Computed values

Crystal & Space group & Theory & Magnetic moment per atom [Bohr magnetons per atom] \\
\hline
OsFe & P-6m2 & r²SCAN & 0.00 \\